formation of cyclo[CCCH₂CHCCCH₂CH]* and H* from cyclo[CCCH₂CHCCHCH₂CH]* on the Ir(111) facet by rev-vdW-DF2 → d_TS(C-H), breaking bond 1.41 Å, transition-state imaginary-mode wavenumber with immobile slab atoms, sign dropped 668 cm⁻¹, Q_ads^TS (Bader, net) -0.59 e, zero-point energy correction to the forward activation energy -0.12 eV
the gas-phase dissociative electron attachment e⁻ + SiMe2(OSiMe3)2 → (CH3)2SiOSi(CH3)2OSi(CH3)3⁻ (rearranged) + CH3, parent molecule: octamethyltrisiloxane by PBE0-D3(BJ)//ωB97X-D3(BJ) (remark: not checked against measurements) → minimum energy thermochemically required for the reaction at 0 K 2.84 eV